Calculated properties

Cu2GaTlS4 [I-42m, No. 121]
functional: MACE-MPA-0 (machine-learned potential)
bulk modulus: 62 GPa

NaCaBi [F-43m]
functional: PET-OMat-S+D3(BJ) (machine-learned potential)
bulk modulus: 25 GPa

HgMg2SSe2 [P3m1, No. 156]
functional: PET-MAD-S 1.6 (machine-learned potential)
bulk modulus: 50 GPa

Y4Ga3Si [Cm]
functional: HSE06
bulk modulus: 76 GPa

Ta3C2 [P4/mbm, No. 127]
functional: PET-OMat-S (machine-learned potential)
bulk modulus: 267 GPa

W2CGe [R3m]
functional: SevenNet-0 (machine-learned potential)
bulk modulus: 160 GPa

ScInWO6 [P-31c]
functional: PBEsol
bulk modulus: 165 GPa

VNiSi [P63/mmc, No. 194]
functional: PET-OMat-S (machine-learned potential)
bulk modulus: 194 GPa

MoNiAl [Imma, No. 74]
functional: PBEsol
bulk modulus: 219 GPa

Ba2Ga3Si [P6/mmm, No. 191]
functional: PET-OMat-S (machine-learned potential)
bulk modulus: 39 GPa

Na3TaS4 [P-43m]
functional: PBEsol
bulk modulus: 9 GPa

Sr3Ga2SnSi [Imm2, No. 44]
functional: PBEsol
bulk modulus: 43 GPa

HfTiNi6 [P-6m2, No. 187]
functional: PBEsol
bulk modulus: 208 GPa

AgSn4 [Ccce, No. 68]
functional: HSE06
bulk modulus: 56 GPa

MgZn5Se4Te2 [P31m]
functional: SevenNet-l3i5 (machine-learned potential)
bulk modulus: 50 GPa

ZrRhAs [F-43m, No. 216]
functional: PET-OMAD-S+D3(BJ) (machine-learned potential)
bulk modulus: 181 GPa

TiVSn2O8 [Immm, No. 71]
functional: PBEsol
bulk modulus: 216 GPa

Zr3ZnC [Pm-3m, No. 221]
functional: HSE06
bulk modulus: 141 GPa

Hf2Nb5 [R-3m, No. 166]
functional: PBEsol
bulk modulus: 154 GPa

Y3IrZn2 [P4/mmm, No. 123]
functional: PBEsol
bulk modulus: 84 GPa

W4ZnGeC2 [P-6m2, No. 187]
functional: PBEsol
bulk modulus: 235 GPa

Ti2MoNi [P4/mmm, No. 123]
functional: PET-OMat-S (machine-learned potential)
bulk modulus: 157 GPa

CsRb2Au3P2 [R-3m, No. 166]
functional: PBEsol
bulk modulus: 24 GPa

CuBiTiS4 [Imma, No. 74]
functional: PET-OMat-S (machine-learned potential)
bulk modulus: 66 GPa